Within LDA, Se-site N (N_Se) in AgIn₅S₄Se₄ (#111) (1/8 substitution) (remark: doubtful: the moment doesn't fit the electron count, so bands are partly filled on this k-mesh) is found to have a net spin moment of the cell of 0.888 μB and a largest spin moment on one atom of 0.534 μB.